First-principles data

Formula, Symmetry, Case, Theory, Remark, Magnetization M [Bohr magnetons per atom], measured
infinite-layer LaNiO2, -, "uniaxially strained by +2.4% along [001], zero transverse strain", HISS, -, 0.2, -
Fe2Ni9Pb, P4/mmm, on the lattice of Fe2Ni9Ge, WC, -, 0.8, -
ErPSe4, I41/amd, -, HSE06 hybrid DFT, -, 0.5, -
Cr1 Pt2, "Cm, no. 8", -, HSE06 hybrid DFT, -, 1.3, -
CoNiCu3, Fmm2, Fmm2 order, DFT (PBEsol), -, 0.4, -
Al1 Co1 Cu5, "I4mm, no. 107", -, GAM, -, 0.3, -
Cr1 Fe2 Ni5, "I4/mmm, no. 139", "(001) biaxial strain, ε = -1%", r2SCAN meta-GGA, doubtful: it relaxed to a cell whose proportions differ from the given one's by over 8%, 1.6, -
Fe4 Mn1 Ni3, "Pmmm, no. 47", -, DFT (PBEsol), doubtful, 1.0, -
Mn2 Mo1 N1, "P-6m2, no. 187", -, r2SCAN meta-GGA, -, 1.0, -
Co3CuAl2, P3m1, at 3 GPa, DFT (PBEsol), doubtful, 0.6, -
FeAlGe, Pnma, -, AM05, -, 0.3, -
Au4 Eu1 Sn4 Sr1, "P4mm, no. 99", -, DFT (PBEsol), -, 0.7, -
Al4 Fe3 Mn2, "P-3m1, no. 164", pressure: 8 GPa, WC, -, 0.7, -
Co1 Ge4 La2 Pt3, "P-4m2, no. 115", ferromagnetic (100) planes stacked antiferromagnetically, r2SCAN meta-GGA, -, 0.0, -
Fe3 Mn1, "R-3m, no. 166", "ε_[0001] = -1.2%, uniaxial", DFT (PBEsol), -, 1.7, -
Pd5 V1, "Cmmm, no. 65", "(100) biaxial strain, ε = -1.6%", DFT-LDA, -, 0.1, -
Cr1 Hf2 Mn3, "R-3m, no. 166", "(10-10) biaxial strain, ε = +2.4%", OFR2, doubtful, 0.4, -
Au2 Co1 In2, "P3m1, no. 156", -, DFT-LDA, -, 0.2, -
Mn1 Te2, "R-3m, no. 166", -, DFT-LDA, -, 1.0, -
Br6 Fe1 Na1 Rb2, "Immm, no. 71", magnetic ordering: 120° spiral, DFT (PBEsol), -, 0.0, -
Cl3 Np1, "P6_3/m, no. 176", -, revM06, -, 1.0, -
Ni3 Y1, "R-3m, no. 166", -, r2SCAN meta-GGA, -, 0.2, saturation moment per atom = 0.04 μB
CrFe2Ni9, P4/mmm, -, HISS, -, 1.4, -
Mn2 Sc1, "Fd-3m, no. 227", -, PBEsol+SOC, doubtful, 0.1, -
CoMo2Ru3, P-6m2, -, TASK, -, 0.4, -
Br1 Cl5 Cs2 K1 Mo1, "I4mm, no. 107", -, DD-r2SCANH, -, 0.3, -
brownmillerite Sr2Fe2O5, "Pbcm, no. 57", "ε_[010] = +1.6%, uniaxial", r2SCAN meta-GGA, -, 1.1, -
Fe1 Mn5, "Cmmm, no. 65", -, EV93, -, 3.5, -
Co4 Ni1 Ru1, "Amm2, no. 38", -, vdW-DF, -, 1.0, -
C15 UAl2, -, "ε_[001] = +2.4%, uniaxial", r2SCAN+SOC, -, 0.9, -
Au6 Mn1 Ti1, "C2/m, no. 12", -, BEEF-vdW, -, 0.6, -
HfTiVS6, P312, -, r2SCAN+D3(BJ), -, 0.1, -